Relaxed structures from a DFT study of these cases:
- H2O adsorbed on a full inhibitor layer of trimethoxy(phenyl)silane (bound by SiPh(OMe)3 + H* → SiC8H11O2* + CH4O; 2.5 per nm²) on amorphous HfO2 with 6.7 OH per nm²
- the reaction C8H11O3Si* + H2O → C8H12O3Si + OH* at a full inhibitor layer of trimethoxy(phenyl)silane (bound by SiPh(OMe)3 + H* → SiC8H11O2* + CH4O; 2.5 per nm²) on amorphous HfO2 with 6.7 OH per nm²
- the reaction C8H11O2Si* + H2O → C8H12O3Si + H* at a full inhibitor layer of trimethoxy(phenyl)silane (bound by SiPh(OMe)3 + H* → SiC8H11O2* + CH4O; 2.5 per nm²) on amorphous HfO2 with 6.7 OH per nm²

They can include metastable forms and reference structures, such as a clean host or a free molecule. Learned potentials proposed many of the starting structures, and made any amorphous part.

A slab (C24H44Hf28O69Si3), relaxed in r2SCAN+rVV10 with the first 49 atoms held:
168
Lattice="11.0452 0 0 -0.3012 10.8186 0 0 0 32.5" pbc="T T F"
H 3.936 6.808 6
O 4.147 7.473 6.655
H 0.503 1.544 7.021
H 2.618 3.776 7.005
O 1.034 0.885 7.479
O 1.971 3.436 7.627
H 6.892 8.544 7.691
O 1.544 9.102 7.869
O 9.528 8.735 8.066
Hf 3.057 7.979 8.209
H 4.377 10.627 8.22
O 2.018 6.307 8.3
O 4.565 9.685 8.312
O 6.901 8.257 8.61
Hf -0.088 9.996 8.559
O 10.165 4.413 8.75
Hf 2.333 1.742 8.914
O 4.261 1.958 8.916
Hf 1.026 4.792 8.981
H 6.879 6.044 8.958
O 9.872 0.572 9.287
O 6.962 5.309 9.578
O 7.571 2.533 9.751
Hf 8.725 8.243 9.782
O 1.72 0.124 9.932
Hf 5.617 9.168 10.042
O 1.548 3.061 10.13
Hf 8.717 4.309 10.109
O 3.958 7.954 10.117
Hf 5.618 2.347 10.356
O 9.403 6.454 10.389
O 10.53 9.066 10.431
O 5.564 0.263 10.567
Hf 8.797 1.012 10.78
O 7.66 9.826 10.836
O 0.983 5.385 10.872
O 5.046 4.194 10.951
O 6.887 7.56 10.973
O 9.74 2.813 11.216
Hf 6.206 5.764 11.69
O 1.466 8.172 11.661
Hf 0.733 10.249 11.7
Hf -0.152 6.857 11.828
Hf 0.517 3.438 11.92
O 7.726 4.499 11.956
O 4.279 2.079 12.061
O 6.846 1.814 12.203
Hf 3.387 7.977 12.179
O 5.192 9.052 12.168
O 9.955 0.162 12.27
O 0.98 1.47 12.331
O 4.174 6.114 12.333
O 10.29 5.03 12.582
O 2.814 10.18 12.561
Hf 5.159 0.308 12.653
Hf 4.006 4.008 12.727
Hf 7.385 8.69 12.747
O 9.407 8.105 12.758
O 2.092 3.805 13.181
O 6.788 6.859 13.476
O 6.68 10.452 13.496
Hf 7.464 3.122 13.639
O 5.73 4.204 13.612
O 0.461 9.911 13.724
O 0.38 6.867 13.887
Hf 10.8 1.072 13.989
O -0.062 3.156 14.225
O 3.008 8.107 14.225
O 8.864 1.734 14.253
O 4.411 0.273 14.554
Hf 10.195 5.152 14.565
Hf 10.159 8.596 14.716
Hf 2.273 10.101 14.722
O 8.272 4.663 14.818
H 5.748 4.934 14.826
O 7.983 8.79 14.829
O 3.171 5.12 15.004
Hf 7.924 0.135 15.134
O 1.587 1.219 15.082
O 6.572 1.859 15.153
Hf 1.866 3.356 15.201
Hf 1.919 6.803 15.36
Hf 7.365 6.754 15.441
O 9.654 10.536 15.415
O 3.852 2.815 15.528
O 9.432 6.853 15.556
O 5.817 5.399 15.742
O 0.73 5.065 15.808
O 0.957 8.571 15.846
Hf 4.986 1.293 16.231
O 6.106 8.011 16.464
H 9.857 3.046 16.662
H 6.132 9.61 16.719
O 3.064 10.427 16.686
O 6.283 10.613 16.682
Hf 4.229 4.692 16.774
H 5.268 7.636 16.761
H 0.23 1.984 16.942
O 3.183 6.613 16.995
C 10.45 2.526 17.424
O 2.355 3.75 17.426
H 0.315 10.283 17.37
O 5.322 2.995 17.512
O 7.757 6.085 17.745
H 3.287 7.211 17.747
H 9.763 5.518 17.841
H 9.819 1.759 17.882
H 9.468 7.26 17.998
H 5.933 3.1 18.247
C 9.102 6.269 18.264
Si 3.095 10.235 18.273
H 8.181 3.403 18.428
O 10.897 3.423 18.409
O 5.171 5.584 18.38
O 4.523 0.614 18.544
H 9.215 10.124 18.531
C 0.299 10.316 18.452
Si 1.347 4.039 18.663
O 3.723 8.779 18.714
O 1.185 5.657 18.901
Si 6.616 5.865 18.972
H 7.785 8.603 18.962
H 6.04 8.871 19.005
C 10.128 10.207 19.113
C 1.495 10.433 19.172
H 6.432 0.453 19.293
H 9.092 6.167 19.349
C 7.94 3.394 19.488
C 5.435 0.738 19.633
C 6.889 8.5 19.578
H 8.989 1.552 19.845
H 3.856 7.086 19.854
H 0.437 7.245 19.944
H 5.443 1.771 19.977
H 4.04 3.633 19.958
C 7.21 4.454 20.036
O 6.701 7.153 19.975
C 3.621 8.141 19.993
C 0.712 6.203 20.123
C 8.399 2.349 20.281
C 1.929 3.341 20.288
H 2.616 8.249 20.399
H 5.138 0.096 20.466
H 10.879 5.668 20.5
H 7.012 9.101 20.483
C 10.083 10.199 20.502
C 1.426 10.479 20.571
C 3.277 3.32 20.665
H 4.347 8.566 20.69
H 1.487 6.162 20.895
H -0.075 2.954 20.973
H 9.136 10.082 21.017
C 0.977 2.956 21.241
C 0.211 10.355 21.231
H 2.327 10.616 21.161
C 6.951 4.429 21.413
C 8.129 2.34 21.643
C 3.659 2.909 21.938
H 6.402 5.248 21.867
H 4.71 2.89 22.203
C 7.402 3.383 22.209
H 8.499 1.531 22.264
H 0.18 10.383 22.314
C 1.352 2.571 22.522
C 2.697 2.539 22.871
H 0.594 2.287 23.244
H 7.198 3.387 23.275
H 2.995 2.232 23.867

A slab (C24H46Hf28O70Si3), relaxed in r2SCAN+rVV10 with the first 49 atoms held:
171
Lattice="11.0452 0 0 -0.3012 10.8186 0 0 0 32.5" pbc="T T F"
H 3.936 6.808 6
O 4.147 7.473 6.655
H 0.503 1.544 7.021
H 2.618 3.776 7.005
O 1.034 0.885 7.479
O 1.971 3.436 7.627
H 6.892 8.544 7.691
O 1.544 9.102 7.869
O 9.528 8.735 8.066
Hf 3.057 7.979 8.209
H 4.377 10.627 8.22
O 2.018 6.307 8.3
O 4.565 9.685 8.312
O 6.901 8.257 8.61
Hf -0.088 9.996 8.559
O 10.165 4.413 8.75
Hf 2.333 1.742 8.914
O 4.261 1.958 8.916
Hf 1.026 4.792 8.981
H 6.879 6.044 8.958
O 9.872 0.572 9.287
O 6.962 5.309 9.578
O 7.571 2.533 9.751
Hf 8.725 8.243 9.782
O 1.72 0.124 9.932
Hf 5.617 9.168 10.042
O 1.548 3.061 10.13
Hf 8.717 4.309 10.109
O 3.958 7.954 10.117
Hf 5.618 2.347 10.356
O 9.403 6.454 10.389
O 10.53 9.066 10.431
O 5.564 0.263 10.567
Hf 8.797 1.012 10.78
O 7.66 9.826 10.836
O 0.983 5.385 10.872
O 5.046 4.194 10.951
O 6.887 7.56 10.973
O 9.74 2.813 11.216
Hf 6.206 5.764 11.69
O 1.466 8.172 11.661
Hf 0.733 10.249 11.7
Hf -0.152 6.857 11.828
Hf 0.517 3.438 11.92
O 7.726 4.499 11.956
O 4.279 2.079 12.061
O 6.846 1.814 12.203
Hf 3.387 7.977 12.179
O 5.192 9.052 12.168
O 9.989 0.153 12.24
O 0.995 1.48 12.34
O 4.173 6.115 12.33
O 10.291 5.026 12.59
O 2.814 10.17 12.566
Hf 5.172 0.305 12.661
Hf 4.007 4.003 12.733
O 9.405 8.109 12.764
Hf 7.378 8.713 12.762
O 2.083 3.825 13.186
O 6.799 6.866 13.475
O 6.672 10.461 13.544
Hf 7.473 3.126 13.604
O 5.745 4.234 13.585
O 0.467 9.907 13.725
O 0.387 6.864 13.888
Hf 10.8 1.068 13.978
O 8.854 1.708 14.159
O 3.012 8.106 14.237
O -0.072 3.144 14.254
O 4.38 0.272 14.552
Hf 10.204 5.138 14.572
Hf 10.155 8.594 14.711
Hf 2.261 10.088 14.734
O 8.285 4.632 14.843
H 5.749 4.937 14.793
O 7.988 8.796 14.85
O 3.187 5.145 15.002
O 1.583 1.223 15.099
O 6.546 1.9 15.13
Hf 7.959 0.168 15.203
Hf 1.869 3.336 15.194
Hf 7.375 6.742 15.428
Hf 1.921 6.792 15.355
O 9.676 10.536 15.398
O 3.876 2.834 15.454
O 9.438 6.846 15.549
O 5.821 5.395 15.718
O 0.749 5.056 15.8
O 0.952 8.564 15.857
Hf 4.968 1.294 16.197
O 6.131 7.974 16.487
H 7.813 2.425 16.571
H 6.045 9.571 16.63
O 6.171 10.576 16.609
O 3.05 10.397 16.721
Hf 4.24 4.709 16.755
H 5.345 7.58 16.88
O 8.444 1.787 16.957
H 9.292 2.259 17
O 3.088 6.562 17.077
H 10.731 0.929 17.355
O 2.428 3.711 17.38
O 5.338 3 17.492
H 9.612 5.034 17.568
O 7.757 5.933 17.689
H 3.35 7.229 17.73
H 1.299 1.307 17.919
O -0.023 2.931 17.868
H 9.658 6.773 17.875
H 0.505 9.101 17.946
C 0.242 1.525 18.078
C 9.14 5.848 18.109
H 5.865 3.077 18.292
Si 3.19 10.165 18.296
Si 1.225 3.868 18.449
O 5.185 5.618 18.368
H 7.827 8.523 18.54
O 4.534 0.614 18.57
H 8.185 3.295 18.693
O 0.641 5.364 18.677
O 3.901 8.72 18.673
Si 6.645 5.865 18.948
H 6.183 8.975 18.943
C 0.546 9.506 18.956
H -0.035 1.244 19.095
H 1.493 7.164 19.126
H 6.507 0.591 19.157
H 9.203 5.645 19.177
C 7.089 8.529 19.348
C 1.687 10.202 19.373
H 9.65 8.778 19.485
C 5.518 0.743 19.594
C 1.095 6.291 19.641
H 3.878 3.294 19.718
C 7.879 3.39 19.727
O 6.848 7.22 19.84
C 10.516 9.333 19.817
H 4.089 7.097 19.905
H 5.456 1.741 20.026
C 3.906 8.165 20.002
C 1.772 3.323 20.141
C 7.149 4.511 20.141
H 7.463 9.136 20.176
H 8.824 1.538 20.264
H 1.87 5.872 20.29
H 0.253 6.609 20.262
H 5.358 0.011 20.389
C 3.119 3.21 20.49
H 2.954 8.342 20.503
C 8.255 2.392 20.62
H 4.713 8.603 20.59
C 1.716 10.717 20.674
H 10.806 3.337 20.923
H 2.882 0.45 21.026
C 10.558 9.848 21.107
C 0.816 3.233 21.161
C 6.81 4.598 21.498
C 0.638 10.544 21.535
C 3.503 3.004 21.812
H 9.721 9.699 21.78
H 6.258 5.46 21.859
C 7.909 2.499 21.961
H 4.555 2.926 22.064
C 7.186 3.606 22.398
H 0.982 0.135 22.537
C 1.191 3.027 22.481
H 8.207 1.73 22.664
C 2.539 2.91 22.809
H 0.434 2.961 23.255
H 6.919 3.699 23.445
H 2.837 2.756 23.84

A slab (C24H46Hf28O70Si3), relaxed in r2SCAN+rVV10 with the first 49 atoms held:
171
Lattice="11.0452 0 0 -0.3012 10.8186 0 0 0 32.5" pbc="T T F"
H 3.936 6.808 6
O 4.147 7.473 6.655
H 0.503 1.544 7.021
H 2.618 3.776 7.005
O 1.034 0.885 7.479
O 1.971 3.436 7.627
H 6.892 8.544 7.691
O 1.544 9.102 7.869
O 9.528 8.735 8.066
Hf 3.057 7.979 8.209
H 4.377 10.627 8.22
O 2.018 6.307 8.3
O 4.565 9.685 8.312
O 6.901 8.257 8.61
Hf -0.088 9.996 8.559
O 10.165 4.413 8.75
Hf 2.333 1.742 8.914
O 4.261 1.958 8.916
Hf 1.026 4.792 8.981
H 6.879 6.044 8.958
O 9.872 0.572 9.287
O 6.962 5.309 9.578
O 7.571 2.533 9.751
Hf 8.725 8.243 9.782
O 1.72 0.124 9.932
Hf 5.617 9.168 10.042
O 1.548 3.061 10.13
Hf 8.717 4.309 10.109
O 3.958 7.954 10.117
Hf 5.618 2.347 10.356
O 9.403 6.454 10.389
O 10.53 9.066 10.431
O 5.564 0.263 10.567
Hf 8.797 1.012 10.78
O 7.66 9.826 10.836
O 0.983 5.385 10.872
O 5.046 4.194 10.951
O 6.887 7.56 10.973
O 9.74 2.813 11.216
Hf 6.206 5.764 11.69
O 1.466 8.172 11.661
Hf 0.733 10.249 11.7
Hf -0.152 6.857 11.828
Hf 0.517 3.438 11.92
O 7.726 4.499 11.956
O 4.279 2.079 12.061
O 6.846 1.814 12.203
Hf 3.387 7.977 12.179
O 5.192 9.052 12.168
O 9.962 0.164 12.261
O 0.98 1.476 12.338
O 4.173 6.111 12.337
O 10.295 5.026 12.587
O 2.816 10.174 12.553
Hf 5.171 0.307 12.659
Hf 4 4.008 12.718
O 9.401 8.105 12.759
Hf 7.374 8.708 12.757
O 2.085 3.796 13.2
O 6.787 6.858 13.464
O 6.668 10.453 13.538
Hf 7.464 3.104 13.65
O 5.716 4.167 13.618
O 0.468 9.905 13.716
O 0.395 6.856 13.881
Hf 10.796 1.069 13.995
O 3.01 8.116 14.226
O 8.853 1.709 14.261
O -0.078 3.154 14.26
O 4.359 0.335 14.532
Hf 10.201 5.144 14.57
Hf 10.16 8.586 14.7
Hf 2.264 10.118 14.711
O 8.271 4.665 14.799
H 5.765 4.887 14.829
O 7.978 8.782 14.856
O 3.184 5.112 15.011
O 1.572 1.228 15.088
Hf 7.935 0.135 15.21
O 6.567 1.855 15.187
Hf 1.857 3.375 15.21
Hf 7.365 6.732 15.414
Hf 1.937 6.804 15.357
O 9.679 10.509 15.383
O 9.435 6.843 15.54
O 3.801 2.813 15.614
O 5.852 5.354 15.742
O 0.741 5.071 15.824
O 0.944 8.55 15.851
Hf 4.968 1.281 16.235
O 5.984 7.945 16.352
H 5.119 7.55 16.524
H 5.904 9.44 16.508
O 6.047 10.462 16.565
O 3.035 10.406 16.679
Hf 4.256 4.685 16.789
O 3.261 6.663 16.958
H 10.076 2.481 17.142
H 0.736 2.025 17.41
O 8.454 0.64 17.479
O 5.338 2.973 17.536
O 2.427 3.916 17.553
H 9.281 0.216 17.747
O 7.777 6.184 17.72
H 3.334 7.254 17.722
H 0.377 9.261 17.736
H 7.703 0.079 17.755
H 9.607 7.18 17.79
C 10.862 2.381 17.896
H 9.705 5.424 18.004
H 6.007 3.103 18.212
C 9.129 6.316 18.243
Si 3.028 10.243 18.265
O 5.214 5.575 18.393
H 8.028 3.374 18.497
H 7.471 8.666 18.473
O 4.437 0.628 18.563
H 10.576 1.612 18.617
O -0.013 3.614 18.561
O 3.61 8.779 18.736
C 0.316 9.77 18.697
Si 1.46 4.29 18.785
O 1.201 5.906 18.952
Si 6.64 5.973 18.954
H 5.833 9.024 18.987
H 9.356 9.126 19.086
C 1.435 10.467 19.177
H 9.089 6.442 19.325
C 6.795 8.648 19.335
C 10.196 9.703 19.45
H 6.279 0.676 19.491
C 7.906 3.495 19.573
C 5.227 0.85 19.726
O 6.678 7.339 19.859
H 8.836 1.607 19.987
H 4.204 4.062 20.033
H 3.563 7.138 19.96
H 0.374 7.439 20.021
H 5.1 1.879 20.055
C 7.322 4.659 20.091
C 3.528 8.224 20.054
H 7.187 9.297 20.123
C 0.668 6.402 20.177
C 1.643 0.285 20.419
C 8.383 2.495 20.412
C 2.113 3.734 20.444
H 4.932 0.176 20.534
H 10.836 5.83 20.499
H 2.601 8.521 20.547
H 4.384 8.545 20.651
C 10.126 10.318 20.696
H 2.482 0.849 20.814
C 3.471 3.776 20.782
H 1.412 6.355 20.977
C 0.475 0.208 21.174
H 0.138 3.359 21.219
H 9.224 10.238 21.295
C 1.199 3.401 21.453
C 7.258 4.794 21.484
C 8.301 2.645 21.791
H 6.829 5.695 21.909
H 0.429 0.699 22.138
C 3.902 3.463 22.067
H 4.961 3.486 22.298
C 7.744 3.801 22.327
H 8.684 1.869 22.446
C 1.622 3.112 22.744
C 2.978 3.131 23.052
H 7.689 3.93 23.402
H 0.894 2.867 23.511
H 3.313 2.896 24.056

A slab (C24H44Hf28O69Si3), relaxed in r2SCAN+rVV10 with the first 49 atoms held:
168
Lattice="11.0452 0 0 -0.3012 10.8186 0 0 0 32.5" pbc="T T F"
H 3.936 6.808 6
O 4.147 7.473 6.655
H 0.503 1.544 7.021
H 2.618 3.776 7.005
O 1.034 0.885 7.479
O 1.971 3.436 7.627
H 6.892 8.544 7.691
O 1.544 9.102 7.869
O 9.528 8.735 8.066
Hf 3.057 7.979 8.209
H 4.377 10.627 8.22
O 2.018 6.307 8.3
O 4.565 9.685 8.312
O 6.901 8.257 8.61
Hf -0.088 9.996 8.559
O 10.165 4.413 8.75
Hf 2.333 1.742 8.914
O 4.261 1.958 8.916
Hf 1.026 4.792 8.981
H 6.879 6.044 8.958
O 9.872 0.572 9.287
O 6.962 5.309 9.578
O 7.571 2.533 9.751
Hf 8.725 8.243 9.782
O 1.72 0.124 9.932
Hf 5.617 9.168 10.042
O 1.548 3.061 10.13
Hf 8.717 4.309 10.109
O 3.958 7.954 10.117
Hf 5.618 2.347 10.356
O 9.403 6.454 10.389
O 10.53 9.066 10.431
O 5.564 0.263 10.567
Hf 8.797 1.012 10.78
O 7.66 9.826 10.836
O 0.983 5.385 10.872
O 5.046 4.194 10.951
O 6.887 7.56 10.973
O 9.74 2.813 11.216
Hf 6.206 5.764 11.69
O 1.466 8.172 11.661
Hf 0.733 10.249 11.7
Hf -0.152 6.857 11.828
Hf 0.517 3.438 11.92
O 7.726 4.499 11.956
O 4.279 2.079 12.061
O 6.846 1.814 12.203
Hf 3.387 7.977 12.179
O 5.192 9.052 12.168
O 9.955 0.162 12.27
O 0.98 1.47 12.331
O 4.174 6.114 12.332
O 10.29 5.03 12.583
O 2.813 10.18 12.562
Hf 5.16 0.308 12.652
Hf 4.006 4.008 12.726
Hf 7.385 8.69 12.747
O 9.407 8.105 12.759
O 2.092 3.805 13.181
O 6.788 6.859 13.477
O 6.68 10.452 13.496
Hf 7.464 3.123 13.639
O 5.73 4.205 13.613
O 0.461 9.911 13.724
O 0.379 6.868 13.888
Hf 10.8 1.072 13.989
O -0.062 3.156 14.225
O 3.008 8.106 14.225
O 8.865 1.734 14.253
O 4.411 0.274 14.553
Hf 10.195 5.152 14.565
Hf 10.158 8.596 14.715
Hf 2.273 10.101 14.722
O 8.272 4.664 14.818
H 5.748 4.936 14.827
O 7.982 8.79 14.829
O 3.171 5.12 15.005
Hf 7.924 0.135 15.134
O 1.589 1.219 15.08
O 6.571 1.86 15.152
Hf 1.865 3.356 15.201
Hf 1.919 6.803 15.36
Hf 7.365 6.755 15.442
O 9.654 10.536 15.415
O 3.851 2.815 15.528
O 9.432 6.854 15.559
O 5.816 5.401 15.743
O 0.73 5.065 15.809
O 0.958 8.572 15.845
Hf 4.986 1.294 16.23
O 6.108 8.013 16.468
H 9.873 3.05 16.66
H 6.133 9.612 16.719
O 3.068 10.427 16.685
O 6.283 10.615 16.682
Hf 4.228 4.691 16.774
H 5.272 7.638 16.77
H 0.241 1.98 16.934
O 3.182 6.613 16.996
C 10.461 2.519 17.418
O 2.356 3.75 17.428
H 0.323 10.237 17.371
O 5.326 2.997 17.509
H 3.286 7.209 17.75
H 9.755 5.506 17.85
O 7.752 6.086 17.75
H 9.825 1.748 17.863
H 9.469 7.252 17.994
H 5.941 3.101 18.241
C 9.098 6.265 18.268
Si 3.1 10.238 18.273
H 8.194 3.409 18.418
O 10.906 3.401 18.417
O 5.166 5.583 18.382
O 4.525 0.62 18.543
H 9.222 10.088 18.533
C 0.305 10.295 18.453
Si 1.348 4.037 18.665
O 3.731 8.785 18.716
O 1.172 5.654 18.894
Si 6.611 5.857 18.978
H 6.08 8.851 18.989
H 7.829 8.599 19.07
C 10.134 10.191 19.114
C 1.499 10.438 19.17
H 6.434 0.439 19.291
H 9.088 6.17 19.354
C 7.95 3.389 19.477
C 5.44 0.738 19.63
C 6.891 8.485 19.619
H 9.018 1.556 19.824
H 4.048 3.634 19.949
H 3.855 7.095 19.864
H 0.437 7.251 19.933
H 5.462 1.772 19.968
C 7.209 4.438 20.03
O 6.693 7.133 19.994
C 3.623 8.152 19.998
C 0.71 6.209 20.116
C 8.418 2.343 20.264
C 1.937 3.355 20.294
H 2.618 8.265 20.402
H 5.136 0.105 20.467
H 10.879 5.678 20.503
H 6.944 9.081 20.533
C 10.088 10.214 20.504
C 1.428 10.516 20.568
C 3.287 3.331 20.663
H 4.349 8.578 20.694
H 1.49 6.17 20.883
H -0.064 2.982 20.994
H 9.141 10.1 21.019
C 0.214 10.396 21.23
H 2.328 10.676 21.155
C 0.989 2.983 21.256
C 6.946 4.4 21.407
C 8.145 2.322 21.625
C 3.675 2.931 21.938
H 6.389 5.21 21.866
H 8.523 1.513 22.241
H 4.727 2.909 22.197
C 7.406 3.354 22.197
H 0.182 10.448 22.312
C 1.37 2.609 22.538
C 2.717 2.574 22.88
H 0.615 2.335 23.268
H 7.198 3.347 23.261
H 3.02 2.276 23.878

A molecule (C8H12O3Si), relaxed in r2SCAN+rVV10:
24
C8H12O3Si
O -1.945 1.655 -0.657
Si -0.507 1.082 -0.132
C -0.145 -1.469 1.089
C -0.071 -2.857 1.087
C -0.286 -3.563 -0.091
C -0.575 -2.879 -1.266
C -0.648 -1.493 -1.26
C -0.437 -0.763 -0.083
H 0.022 -0.922 2.01
H 0.154 -3.388 2.004
H -0.228 -4.645 -0.093
H -0.744 -3.428 -2.186
H -0.877 -0.971 -2.184
C 1.962 1.404 -1.122
O 0.575 1.706 -1.195
H 2.467 1.938 -1.925
H 2.386 1.721 -0.164
H 2.137 0.331 -1.244
C -0.269 2.932 1.784
O -0.215 1.566 1.396
H 0.43 3.538 1.199
H -1.277 3.333 1.656
H 0.008 2.996 2.836
H -1.918 2.176 -1.461

A slab (C24H46Hf28O70Si3), relaxed in r2SCAN+rVV10 with the first 49 atoms held:
171
Lattice="11.0452 0 0 -0.3012 10.8186 0 0 0 32.5" pbc="T T F"
H 3.936 6.808 6
O 4.147 7.473 6.655
H 0.503 1.544 7.021
H 2.618 3.776 7.005
O 1.034 0.885 7.479
O 1.971 3.436 7.627
H 6.892 8.544 7.691
O 1.544 9.102 7.869
O 9.528 8.735 8.066
Hf 3.057 7.979 8.209
H 4.377 10.627 8.22
O 2.018 6.307 8.3
O 4.565 9.685 8.312
O 6.901 8.257 8.61
Hf -0.088 9.996 8.559
O 10.165 4.413 8.75
Hf 2.333 1.742 8.914
O 4.261 1.958 8.916
Hf 1.026 4.792 8.981
H 6.879 6.044 8.958
O 9.872 0.572 9.287
O 6.962 5.309 9.578
O 7.571 2.533 9.751
Hf 8.725 8.243 9.782
O 1.72 0.124 9.932
Hf 5.617 9.168 10.042
O 1.548 3.061 10.13
Hf 8.717 4.309 10.109
O 3.958 7.954 10.117
Hf 5.618 2.347 10.356
O 9.403 6.454 10.389
O 10.53 9.066 10.431
O 5.564 0.263 10.567
Hf 8.797 1.012 10.78
O 7.66 9.826 10.836
O 0.983 5.385 10.872
O 5.046 4.194 10.951
O 6.887 7.56 10.973
O 9.74 2.813 11.216
Hf 6.206 5.764 11.69
O 1.466 8.172 11.661
Hf 0.733 10.249 11.7
Hf -0.152 6.857 11.828
Hf 0.517 3.438 11.92
O 7.726 4.499 11.956
O 4.279 2.079 12.061
O 6.846 1.814 12.203
Hf 3.387 7.977 12.179
O 5.192 9.052 12.168
O 9.989 0.153 12.24
O 0.995 1.48 12.34
O 4.173 6.115 12.33
O 10.291 5.026 12.59
O 2.814 10.17 12.566
Hf 5.172 0.305 12.661
Hf 4.007 4.003 12.733
O 9.405 8.109 12.764
Hf 7.378 8.713 12.762
O 2.083 3.826 13.186
O 6.799 6.866 13.475
O 6.672 10.461 13.545
Hf 7.473 3.126 13.605
O 5.745 4.234 13.585
O 0.467 9.907 13.725
O 0.387 6.864 13.888
Hf 10.8 1.068 13.978
O 8.854 1.708 14.159
O 3.012 8.106 14.237
O -0.073 3.144 14.254
O 4.38 0.272 14.551
Hf 10.204 5.138 14.572
Hf 10.155 8.594 14.711
Hf 2.26 10.088 14.734
O 8.285 4.632 14.843
H 5.749 4.936 14.793
O 7.988 8.796 14.85
O 3.187 5.146 15.002
O 1.583 1.223 15.099
O 6.545 1.9 15.13
Hf 7.959 0.168 15.203
Hf 1.869 3.336 15.194
Hf 7.375 6.742 15.428
Hf 1.921 6.792 15.355
O 9.676 10.536 15.399
O 3.876 2.834 15.453
O 9.438 6.846 15.549
O 5.821 5.395 15.718
O 0.749 5.055 15.799
O 0.952 8.564 15.857
Hf 4.968 1.294 16.197
O 6.13 7.974 16.487
H 7.813 2.425 16.572
H 6.045 9.572 16.63
O 6.171 10.576 16.609
O 3.05 10.398 16.721
Hf 4.24 4.709 16.755
H 5.343 7.581 16.878
O 8.444 1.788 16.957
H 9.292 2.259 17
O 3.087 6.562 17.077
H 10.733 0.93 17.353
O 2.428 3.711 17.38
O 5.337 3 17.492
H 9.61 5.032 17.567
O 7.756 5.933 17.689
H 3.349 7.229 17.73
H 1.299 1.309 17.921
O -0.023 2.932 17.865
H 9.658 6.771 17.875
H 0.503 9.104 17.943
C 0.241 1.527 18.077
C 9.139 5.847 18.108
H 5.863 3.077 18.293
Si 3.188 10.166 18.296
Si 1.225 3.869 18.447
O 5.184 5.618 18.368
H 7.824 8.523 18.539
O 4.533 0.614 18.571
H 8.185 3.295 18.695
O 0.641 5.366 18.673
O 3.899 8.72 18.673
Si 6.644 5.865 18.948
H 6.18 8.975 18.944
C 0.544 9.508 18.953
H 11.007 1.246 19.093
H 1.484 7.169 19.131
H 6.505 0.593 19.16
H 9.202 5.644 19.177
C 7.088 8.529 19.347
C 1.685 10.203 19.372
H 9.647 8.782 19.48
C 5.515 0.743 19.596
C 1.091 6.292 19.642
H 3.875 3.3 19.721
C 7.877 3.39 19.728
O 6.847 7.22 19.84
C 10.513 9.335 19.813
H 4.085 7.096 19.904
H 5.452 1.741 20.029
C 3.904 8.165 20.002
C 1.768 3.324 20.14
C 7.147 4.511 20.141
H 7.462 9.136 20.176
H 8.82 1.537 20.265
H 1.867 5.874 20.29
H 0.247 6.604 20.264
H 5.356 0.01 20.39
C 3.115 3.213 20.492
H 2.953 8.343 20.504
C 8.251 2.391 20.62
H 4.713 8.6 20.59
C 1.714 10.716 20.674
H 10.801 3.335 20.918
H 2.88 0.448 21.027
C 10.555 9.848 21.104
C 0.81 3.232 21.159
C 6.807 4.597 21.498
C 0.635 10.542 21.534
C 3.497 3.006 21.814
H 9.716 9.699 21.776
H 6.255 5.46 21.858
C 7.903 2.498 21.961
H 4.548 2.928 22.068
C 7.18 3.605 22.397
H 0.979 0.132 22.536
C 1.183 3.025 22.479
H 8.2 1.728 22.665
C 2.53 2.91 22.809
H 0.425 2.956 23.251
H 6.911 3.697 23.444
H 2.827 2.754 23.84
